crystal; space group; functional; result; measured
L21 Fe2MnGe; -; r²SCAN; "ρ 8.18 g/cm^3; energy above the convex hull of competing phases 129 meV atom⁻¹; E_coh 4.10 eV per atom; total DOS at the Fermi energy 0.58 per eV per atom"; -
F1 La1 Mn1 Si1; P4/nmm; r²SCAN; "ρ 5.48 g/cm^3; energy above the convex hull of competing phases 2 meV atom⁻¹; E_coh 5.09 eV per atom; total DOS at the Fermi energy 0.08 per eV per atom"; -
Cl2 Cs1 Rb1; P4/mmm; r2SCAN+rVV10; "ρ 3.79 g/cm^3; energy above the convex hull of competing phases 5 meV atom⁻¹; E_coh 3.36 eV per atom"; -
F12 Fe3 Li4; P1; r2SCAN+U; ρ 3.37 g/cm^3; -
Nb1 Sn1 Ti1 V1; Pmmm; PBE; "ρ 7.37 g/cm^3; energy above the convex hull of competing phases 89 meV atom⁻¹; E_coh 5.34 eV per atom; total DOS at the Fermi energy 1.48 per eV per atom"; -
O2 Si1; P21/c; r2SCAN+rVV10; "ρ 2.38 g/cm^3; E_coh 6.52 eV per atom"; "O2 Si1 (amorphous, fused quartz fiber): density 2.2 g/cm³; O2 Si1 (phase not stated): cohesive energy 6.4428 eV per atom (enthalpy of atomisation at 298 K)"
Ru2 Si2 Th1; I4/mmm; r²SCAN; "ρ 9.44 g/cm^3; E_coh 6.57 eV per atom; total DOS at the Fermi energy 0.45 per eV per atom"; -
Cs2 F6 Mg1 Pd1; I4/mmm; r2SCAN+rVV10; "ρ 5.10 g/cm^3; E_coh 4.15 eV per atom"; -